Calculated properties

With ωB97M-V//r2SCAN+rVV10, we obtain for the reaction [C4H12NSi]* + Ru(acac)2(CO)2 → [C4H12NSi]Ru(acac)2(CO)* + CO (Ru(acac)2(CO)2 = bis(acetylacetonato)dicarbonylruthenium) at a full inhibitor layer of bis(dimethylamino)dimethylsilane (bound by SiMe2(NMe2)2 + H* → SiC4H12N* + C2H7N; 2.1 per nm²), less one molecule per cell, on amorphous SiO2 with 4.1 OH per nm² (1.45 nm² cell) (remark: not checked against measurements; one patch of a glass that a learned potential made; the reference layer relaxed to a lower form; the slab has a lower form) an ETS relative to the separated reactants of 0.85 eV, an activation barrier relative to the adsorbed state of 2.17 eV, an energy of the adsorbed products relative to the separated reactants of -0.21 eV and a net reaction energy with reactants and products at infinite separation of -0.21 eV.